Computed values

When BaZrSe₃ (barium zirconium selenide) (space group Pnma) is calculated with r2SCAN+rVV10, the energy separation ΔE to the next valence band is 0.00 eV.
When RbTeS₃ (space group P1̄) is calculated with r2SCAN+rVV10, the energy separation ΔE to the next valence band is 0.13 eV.